Computed values

Compound	Space group	System	Theory	Remark	Result
α-quartz SiO<sub>2</sub>	P3<sub>2</sub>21, #154	vacancy on the O sublattice (VO), charge +2, atom: O with 3 Si at 1.77 to 1.81 Å, 1.8 Å from the defect	PBEsol ΔSCF on r²SCAN geometries	such values missed their lab check	core-level O 1s binding-energy shift (relative to the perfect crystal) 3.48 eV
corundum (Al<sub>2</sub>O<sub>3</sub>)	-	complex of H at an interstitial site and C replacing O (H<sub>i</sub>–C<sub>O</sub>), lowest-energy configuration for each charge state	DD-r²SCAN	not checked against measurements	transition level above valence band (0/-1) 4.87 eV; pressure coefficient of the transition level's height above the valence band (0/-1) 10 meV/GPa; pressure coefficient of the transition level's depth below the conduction band (0/-1) 40 meV/GPa
[SbCl(OH)<sub>3</sub>]⁻(aq)	-	singlet, see-saw structure	B3LYP-D4/C-PCM with no outer waters	-	O-H bond length of the most positive H 0.973 Å; zero-point energy 102.0 kJ/mol; coordination number of Sb 4
interstitial carbon near the 4H-SiC(1-100)/SiO<sub>2</sub> interface	-	1.1 Å into the amorphous SiO2 from interface 1, bonded to 1 C + 1 O at charge +2, bonded to 1 O + 2 Si at charge -2	HSE06	one site in one model; includes a wider rearrangement of the stack; this method missed its lab check	effective correlation energy U (charge 0) 1.11 eV